| Crystal | Symmetry | Method | Main component V_zz of the EFG tensor at Mg [×10²¹ V/m²] | η_Q(Mg) | Mg quadrupolar coupling constant C_Q (absolute value) [MHz] | Highest Mg NQR frequency [MHz] |
|---|---|---|---|---|---|---|
| tetragonal Zn₈Ir₄Mg | No. 139 | r2SCAN | 1.36 | 0.00 | 6.56 | 1.97 |